First-principles data

Hf$_2$NiCu$_3$Al$_2$ [P3m1], Hf-site Zr (14-fold site), 1 in 8 by r²SCAN+SOC => density of states within about 0.4 eV of the Fermi level 0.401 states/eV per atom
Pd6InBi2 [P-62m], (10-10) surface, 6.5 Å film by hybrid DFT (HSE06) => work function 4.3 eV